First-principles data

r²SCAN predicts that an O atom (bonded to 2 In, 1 Ga and 1 Zn; 3.81 Å from the defect) at interstitial H (charge -1; as H on metal; nearest metals Zn at 1.6 Å, Ga at 1.8 Å, Ga at 2.7 Å, In at 3.1 Å and Ga at 3.3 Å) in am-InGaZnO4 (remark: such values missed their lab check; a learned potential made the glass; usually not the lowest form at this charge) has a quadrupole coupling C_Q of ¹⁷O of -3.38 MHz and a field-gradient asymmetry η of 0.63.